Calculated properties

Sc2InAl3N6 (scandium indium aluminum nitride) (P-3m1, #164) | GGA-PBEsol | energy of formation -1.28 eV per atom
BiAlO2S (P4mm, #99) | r²SCAN | energy of formation -1.82 eV per atom
CdSb2 (cadmium antimonide) (Pna2_1, #33) | HSE | energy of formation -0.09 eV per atom
Au6InSn (P-6m2) | GGA-PBEsol | energy of formation -0.09 eV per atom
Y-Ir-Ga compound YIrGa5 (P4/mmm, #123) | r²SCAN | energy of formation -0.60 eV per atom
Sr-Ag-Ga compound Sr2AgGa3 (P-6m2, #187) | LDA | energy of formation -0.44 eV per atom
CsScSeTe (R3m, #160) | MACE-MPA-0 (machine-learned potential) | energy of formation -1.41 eV per atom
Cs3Au2Br (Immm) | vdW-DF3-opt1 | energy of formation -0.85 eV per atom
Ta-Ir-Rh-Ni compound TaIrRhNi (Pmmm, #47) | SevenNet-l3i5 (machine-learned potential) | energy of formation -0.54 eV per atom
La-Al compound La3Al (Pm-3m, #221) | GGA-PBEsol | energy of formation -0.20 eV per atom
Nb-Ga compound NbGa (Cmcm, #63) | GGA-PBEsol | energy of formation -0.38 eV per atom
Sc3InO (scandium indium oxide) (Pmmm, #47) | optB88-vdW (remark: doubtful: it includes the strain energy of another functional's geometry) | energy of formation -1.61 eV per atom
Bi4As2TeSe3 (Cm, #8) | MACE-MPA-0 (machine-learned potential) | energy of formation -0.21 eV per atom
MgZnSe2 (magnesium zinc selenide) (R3m, #160) | revTPSS (remark: doubtful: it includes the strain energy of another functional's geometry) | energy of formation -0.96 eV per atom
IrPtGeSi (Pmn2_1, #31) | PET-OMat-S (machine-learned potential) | energy of formation -0.56 eV per atom
Ti2VPd (P42/mmc) | GGA-PBEsol | energy of formation -0.31 eV per atom